We ran rev-vdW-DF2 on the band of the bend of NH bonded to three Al (the 3rd highest in wavenumber of 4 such; 2 modes per cell) at the reacting site before the step N-H* + N-Hf(NH2)3* → (N)2Hf(NH2)2* + NH3 (earlier: HfCl4 binds at N-H and loses Cl as HCl, then NH3 replaces the grafted group's Cl with NH2, releasing HCl (three times)) on AlN(10-10), with one NH2 on each top Al and one H on each top N (0.9 nm² cell) (remark: not checked against measurements) and found that its infrared intensity per cell for polarization perpendicular to the surface is 36 km/mol. When a Ta(i) center in ordered In0.25Al0.75As (space group P-43m) (an ordered alloy) is calculated with DD-RSH-CAM (remark: a lower state may be missing; this method missed its lab check), the maximum stable charge state, q_max is 2 e and the lowest stable net charge is -1 e. When a nearest-neighbor O(i)–Nb(Hf) pair in monoclinic HfO2 (space group P2_1/c) (charge 0, spin 1/2, about C1 symmetry, nucleus: O with 3 Hf at 2.04 to 2.16 Å, 2.55 Å from the atom with the most spin) is calculated with PBEsol on HSE06 geometries (remark: this charge is never the stable one), the a_iso(¹⁷O) is -5.95 MHz, the A_dip(¹⁷O) (A∥ = A_iso + 2A_dip) is -6.69 MHz, the ¹⁷O nuclear quadrupole coupling e²Qq/h is 0.59 MHz and the ∫(ρ↑ − ρ↓) dV over the atom's Voronoi cell is 0.041 electrons. When the recoil ejection of H from the surface of H-passivated Si(110) (initially one H per top-layer Si) with HCl added at a coverage of 4.8 nm⁻² (kick along the outward normal to the H atom, which has 1 H-Si bond to the surface and lies 0.81 Å below the highest atom, 1.25 nm² cell at 0 K, one trajectory after a recoil of 4.299 eV) is calculated with r2SCAN molecular dynamics, the peak restoring force on H is 2.95 eV/Å, the height gained by the hydrogen atom at the force maximum is 1.15 Å, the trajectory angle to the surface normal upon detachment of the hydrogen is 42 degrees, the kinetic energy of H parallel to the surface at the moment of escape is 0.15 eV, the kinetic energy of the substrate when H clears the surface is 0.11 eV and the maximum atomic displacement in the slab as the H atom clears the surface is 0.21 Å. When the reaction of SiF3-SiF3 with H2O in water breaking the Si-Si bond (Si cluster model) (3 further explicit waters, in pure water, associative path) is calculated with PBE0-D3(BJ)/SMD//B3LYP-D4 (remark: this method missed its lab check), the ΔG of the reactant complex vs. separated reactants (25 °C) is -0.5 kJ mol⁻¹, the Gibbs energy of the first transition state relative to the separated reactants (2 Si-O bonds form, 25 °C) is 3.6 kJ/mol, the G(first intermediate, adduct) − G(separated reactants) at 25 °C is -22.8 kJ mol⁻¹, the G(TS2) − G(separated reactants) for Si–O bond breaking with H transfer at 25 °C is -5.0 kJ mol⁻¹, the second-intermediate free energy referenced to the free reactants (adduct, 25 °C) is -27.3 kJ mol⁻¹ and the TS3 Gibbs energy relative to the reactant asymptote, Si-Si bond rupture, 25 °C is 30.4 kJ mol⁻¹. We ran GGA-PBEsol on monoclinic (P21/c) HfO2 with Mg on 3.12% of the cation sites, compensating vacancies on 1.56% of the O sites and uncompensated vacancies on 3.12% of the O sites (stress-free, one quasi-random Hf31MgO61 cell) (remark: not checked against measurements) and found that its computed electronic band gap (counting any defect levels) is 1.0 eV. We ran r2SCAN ΔSCF on r2SCAN+rVV10 geometries on a Cl atom (in Cl2P; bonded to P, and to Zr of the surface; one of 2 alike) of reacted PCl3 (split into Cl2P (on O and Zr) and Cl (on Zr)) on clean m-ZrO2(-111) (coverage 0.75 per nm²) (remark: its lab check passed, but had no case like this; other products may be lower) and found that its Cl 2p3/2 BE (vs. E_vac of the adsorbate-free surface, one-point calibration to experiment) is 204.69 eV. When an ordered alloy with La substituting for 1 of 16 Mo atoms in Mo (space group Im-3m) (neutral Mo15La cell of symmetry Pm-3m, in tension along [100], other stresses relaxed) is calculated with RPBE, the true stress at 11.2% elongation is 19.8 GPa and the true stress at 12.5% elongation is 19.2 GPa. We ran HSE06-D3(BJ)//r2SCAN+rVV10 with a CCSD(T) cluster correction on the etch step (*O)3SiF + HF(g) → (*O)2SiF2 + *OH (HF breaking the Si-O back bond, with a neighbouring group of the surface as the proton's relay) on α-cristobalite SiO2(101) with 4.9 NH2 per nm² (1.63 nm² cell) (remark: r2SCAN+rVV10 missed its lab check on barriers; the surface is metastable, as it has a lower form) and found that its intrinsic activation barrier (referenced to the adsorbed reactants) is 1.36 eV, its E(TS) − E(separated reactants) is 0.76 eV and its backward activation energy E_a,b is 0.99 eV. We ran r²SCAN on CW (space group P-6m2) (WC-type structure, under a constant hydrostatic pressure of 8 GPa, in tension along [0001], other stresses relaxed, stress and strain counted from the hydrostatic state) and found that its effective elastic modulus of the slowest sound wave at tensile strain ε = 10% is 210.7 GPa and its effective elastic modulus of the slowest sound wave at tensile strain ε = 12.5% is 175.7 GPa. When a Ni atom (in C5H5Ni; bonded to 2 C, and to 3 N of the surface) of the adsorbed product of the step N-H* + NiCp2 → N-Ni(C5H5)* + CpH on (0001)-oriented β-Si3N4 with surface concentrations of 6.0 × 10¹⁴ NH2/cm² and 6.0 × 10¹⁴ NH/cm² (coverage 0.67 per nm²) is calculated with HSE06 ΔSCF on r2SCAN+rVV10 geometries (remark: not checked against measurements; the product may have lower forms; less sure, as electrons probably drifted into a level that the hole pulls down; functionals disagree widely; less sure for a transition metal in a compound), the nickel 2p3/2 core-electron binding energy shift (ΔCEBE) from Ni bonded to 4 C in gaseous Ni(CO)4 is -3.71 eV. We ran r2SCAN+rVV10//rev-vdW-DF2 on the reaction HCOOH* → HCOO* + H* on Ru(10-15) precovered with 1.2 DMBD per nm² (1.69 nm² cell, dmbd: 2,3-dimethylbutadiene) (remark: the same calculation in rev-vdW-DF2 missed its lab check on clean surfaces' barriers; an adsorbed state may be short-lived) and found that its transition-state energy relative to the adsorbed reactant is 0.54 eV. We ran RPBE//r2SCAN+rVV10 on the etch step (*Ge)SiH(OH)2 + H2O(g) → *GeH + SiH(OH)3(g) (H2O breaking the last Si-Ge back bond) on H-terminated Ge(111) (one H per surface Ge atom) (1.25 nm² cell) (remark: not checked against measurements) and found that its E_ads = E(surface + reactant) − E(surface) − E(reactant) is -0.14 eV, its E(separated products) − E(separated reactants) is -0.92 eV, its reaction energy ΔE_r (free reactants to adsorbed products, desorption excluded) is -0.78 eV and its E_des of the gaseous product is -0.14 eV. We ran r2SCAN+rVV10 on the reaction B-O + H2S → B-SH + H-O of one molecule with one B-O bond in borophosphosilicate glass (BPSG) with 3 B and 2 P atoms per 14 Si atoms (Si28B6P4O75 cell) (at one 1.36 Å bond picked as typical, with the attacked B bonded to 3 O, and the leaving O to 1 B and 1 Si at an angle of 137° to the bond) (remark: not checked against measurements; the glass is a bond-switching model) and found that its energy of the pre-reaction complex relative to the gas-phase molecule and the bare glass is 0.05 eV. When an F atom (bonded to 2 Ga of the surface) of reacted ClF3 (split into Cl (on As), F (on As) and 2 × F (on Ga)) on clean GaAs(110) (coverage 0.74 per nm²) is calculated with HSE06 ΔSCF on r2SCAN+rVV10 geometries (remark: not checked against measurements; other products may be lower), the core-level F 1s binding-energy shift relative to F bonded to Cl in gaseous ClF3, a mean over 3 such atoms is -3.44 eV. We ran binary-encounter-Bethe (BEB) theory on Hartree-Fock orbitals with an ωB97M-V threshold on gaseous SiMe3(vinyl) (name: vinyltrimethylsilane) (remark: this method missed its lab check) and found that its maximum total electron ionization cross section σ_max is 16.7 Å². When a Cl(C) center in 4H-CSi (4H polytype, hexagonal (h) C site, neutral, 1 unpaired electron, 1e20 defects/cm³) is calculated with PBEsol (partly with r2SCAN force constants) + T-matrix and Boltzmann transport (remark: the same calculation in r2SCAN missed its lab check; leaves out scattering by the defect's spin or reorientation; from a small supercell, whose images affect the defect strongly), the mean phonon-defect scattering rate τ⁻¹ at 2 THz from the force-constant perturbation V_K alone is 0.24 ns⁻¹, the mean phonon-defect scattering rate τ⁻¹ at 3 THz from the force-constant perturbation V_K alone is 1.6 ns⁻¹, the mean phonon-defect scattering rate τ⁻¹ at 4 THz from the force-constant perturbation V_K alone is 7.7 ns⁻¹, the mean phonon-defect scattering rate τ⁻¹ at 6 THz from the force-constant perturbation V_K alone is 130 ns⁻¹, the mean phonon-defect scattering rate τ⁻¹ at 8 THz from the force-constant perturbation V_K alone is 140 ns⁻¹ and the mean phonon-defect scattering rate τ⁻¹ at 12 THz from the force-constant perturbation V_K alone is 120 ns⁻¹. When the reaction NH2* → NH* + H* (ligand's decomposition on a metal; following NH3 → NH2* + H) on bare Rh(111) (0.99 nm² cell) is calculated with RPBE//r2SCAN+rVV10 (remark: not checked against measurements; its electronic state is in doubt; r2SCAN+rVV10's magnetism here may be an artefact), the reaction barrier is 1.05 eV and the ΔE‡_rev is 1.13 eV. When La-substituted cubic SrTiO3 (Pm-3m) ([La] = 2.1×10²¹ cm⁻³, 12.5% of Sr sites) (periodic array of neutral dopants, at the undoped r2SCAN lattice, no spin-orbit coupling) is calculated with TASK on r2SCAN geometries (remark: not checked against measurements; forms that distort the whole host were lower), the mean energy of the La f level in the conduction band (above the valence band edge) is 5.48 eV, the bottom of the La f level in the conduction band (above the valence band edge) is 5.20 eV, the top of the La f level in the conduction band (above the valence band edge) is 5.61 eV, the filling of the La f level in the conduction band is 0.0 % and the share on La of the La f level in the conduction band is 82 %. We ran r2SCAN+rVV10 on C at the CSL interface of Mo(110) with two graphene layers (one solute atom per 1.12 nm², matched at 16:22 surface cells, rotated by 6.2°, graphene strained by -0.1% and -2.6%) (remark: not checked against measurements; an idealized interface, with no sites tried inside the graphene; may not be fully relaxed) and found that its interstitial-solute segregation energy to the Mo fracture surface from bulk molybdenum (negative for favorable segregation) is -1.73 eV. When the aqueous oxidation of the Ge-Ge bond of Ge(OGeH3)(GeH3)2-GeH3 (a cluster model of germanium under its native oxide) by H2O2 (3 further explicit waters, etchant at 1 mol/L, one-step oxidation) is calculated with PBE0-D3(BJ)/SMD//B3LYP-D4 (remark: this method missed its lab check; the change with temperature is unreliable; ωB97M-V's barriers for Ge and SiGe are far above those from measured etch rates), the log₁₀(k_TST/s⁻¹) per bond (80 °C, [etchant] = 1 M) is -9.5. We ran r2SCAN+rVV10 on a shorted Hf0.5Zr0.5O2-based FeCAP (Pca21 phase, (111) orientation) with Rh(111) electrodes (6 cation planes thick, ordered alloy, fcc Rh strained to fit the film, abrupt single-domain model, polarization counted from cubic fluorite, with 1/2 F added for each outermost cation at its top interface, polarized toward the top interface) (remark: not checked against measurements; the film became distorted at an interface) and found that its out-of-plane polarization change ΔP_z from cubic fluorite to the film-center structure at zero field is 39.8 μC cm⁻², its out-of-plane strain ε_33 at the film's midplane (reference: bulk at the same in-plane lattice) is -0.6 % and its mean bulk cation–anion polar displacement along the out-of-plane direction is 0.17 Å. We ran r2SCAN+rVV10 on interstitial H near the interface of amorphous HfO2 on monolayer WS2 (6.0 Å into the amorphous HfO2 from interface 1, bonded to 1 O at charge +1, bonded to 2 Hf at charge -1, Fermi level at the VBM of monolayer WS2, against H2 molecules) (remark: one site in one model; not converged with the cell's size; its depth differs with its charge; not checked against measurements) and found that its formation energy of the defect with charge q = +1 is -1.87 eV. We ran r2SCAN molecular dynamics on one impact of a neutral 50 eV Ar atom on GaN(0001) carrying 3 Cl per 4 outermost Ga (incident along the normal, aimed at a point 0.1 Å from the highest atom, which is Cl, on a line that passes 0.13 Å from Cl 2.1 Å above the top and 0.40 Å from Ga at the top, slab at 0 K, depths below the host's highest atom, negative above it) (remark: one trajectory, not a mean) and found that its projectile kinetic energy E_k at time 0.8 fs is 50.02 eV, its projectile kinetic energy E_k at time 5 fs is 49.95 eV, its projectile kinetic energy E_k at time 9.2 fs is 48.87 eV, its projectile kinetic energy E_k at time 13.5 fs is 41.63 eV, its projectile kinetic energy E_k at time 18.8 fs is 13.02 eV and its projectile kinetic energy E_k at time 20.1 fs is 6.92 eV. When an Ir(Ti) center in rutile O2Ti (charge 0, spin 1/2, about C2h symmetry, nucleus: Ti with 6 O at 1.92 to 1.99 Å, 3.59 Å from the atom with the most spin, mean of 4 alike) is calculated with HSE06 (remark: not checked against measurements), the e²qQ/h of ⁴⁷Ti is -18.2 MHz and the EFG asymmetry parameter η is 0.39. When RuCl2(CO)3* → RuCl(CO)3* + Cl* on a RuSi(110) slab (CsCl type, Ru/Si-terminated) with a preadsorbed H coverage of 10.3 nm⁻² (0.97 nm² cell) is calculated with harmonic transition-state theory on r2SCAN+rVV10//rev-vdW-DF2 (remark: the same calculation in rev-vdW-DF2 missed its lab check on clean surfaces' barriers; may be too fast, as any rise to the separated fragments isn't counted), the decadic logarithm of the forward rate coefficient in s⁻¹ at 200 °C is 7.6, the decadic logarithm of the forward rate coefficient in s⁻¹ at 300 °C is 8.6, the decadic logarithm of the forward rate coefficient in s⁻¹ at 400 °C is 9.2 and the base-10 logarithm of the reaction probability per incident gas molecule at 300 °C, if not blocked by the layer is 0.0. When CaCuSn (space group Imm2) (r2SCAN structure, axes a < c < b) is calculated with LAK + Boltzmann transport with a constant mean free path (remark: the same calculation in r2SCAN missed its lab check; so anisotropic that a polycrystal's value can lie far from the mean), the 295 K Hall concentration (unsigned, from the mean Hall coefficient) is 1.34 ×10²² cm⁻³ and the ratio of Hall mobility to mean free path (in nm) at 295 K is 1.74 cm²/(V s). We ran TASK on r2SCAN geometries on F-43m GaSb containing 2.7×10²⁰ cm⁻³ of C_Sb defects (1.56% of Sb sites) (periodic array of neutral dopants, at the undoped r2SCAN+rVV10 lattice, no spin-orbit coupling) (remark: the same calculation in HSE06 missed its lab check) and found that its Burstein–Moss shift of the undoped host at the same hole concentration in the rigid-band approximation is 0.322 eV, its optical effective mass of the undoped host at the same hole concentration in the rigid-band approximation is 0.293 m0 and its unscreened intraband plasma energy ħω_p of the dopant-free host with the Fermi level rigidly shifted to the same hole density is 1.14 eV. When monolayer ZrSSe on monolayer SnSe2, Se-Zr-S from the bottom, in AbC BcA stacking (sites lettered from the bottom, anions in capitals, strained to a common lattice) is calculated with optB86b-vdW (remark: not checked against measurements; sensitive to the choice of valence shells), the E − E(AbC AbC) is 19.99 meV per unit cell and the van der Waals gap (distance between facing atomic planes) is 3.090 Å. We ran harmonic transition-state theory on optB88-vdW//rev-vdW-DF2 on the reaction Al(CH3)* → Al* + CH3* on Al-terminated Al3Ti(110) precovered with 5.7 Al(CH3) per nm² (1.4 nm² cell) (remark: the same calculation in rev-vdW-DF2 missed its lab check on clean surfaces' barriers; the layer has a lower arrangement that the search missed; the barrier may be too high, as the path starts above the reactants' lowest state; the saddle has no imaginary mode on a rigid slab; the search may have missed a lower arrangement of the layer) and found that its decadic logarithm of the forward rate coefficient in s⁻¹ at 200 °C is 5.2, its decadic logarithm of the forward rate coefficient in s⁻¹ at 300 °C is 6.4 and its decadic logarithm of the forward rate coefficient in s⁻¹ at 400 °C is 7.2. We ran r²SCAN on a freestanding 3.01 nm thick membrane with (0001) surface orientation, made of Ti (space group P6_3/mmc) (13 atomic layers, 300 K, current along [11-20]) (remark: not checked against measurements; magnetic here, unlike the bulk, perhaps spuriously; functionals differ widely on its moments) and found that its ballistic electrical conductance per unit transverse length is 22.5 G₀/nm, its ballistic conductance normalised to cross-sectional area is 0.578 ×10¹⁵ S/m², its ballistic G/A as a fraction of the bulk value is 0.944, its σ/σ_bulk in the constant relaxation time approximation with τ = τ_bulk is 0.874 and its majority-spin fraction of the ballistic conductance is 54 %. When the recoil ejection of Sb from the surface of clean GaSb(110) surface (kick along the outward normal to the Sb atom, which has 3 Sb-Ga bonds to the surface and is outermost, 1.58 nm² cell at 0 K) is calculated with r²SCAN (remark: on a coarse k-mesh that may miss the band edges), the computed bandgap (E_g) of the slab model before recoil momentum is imparted is 1.33 eV.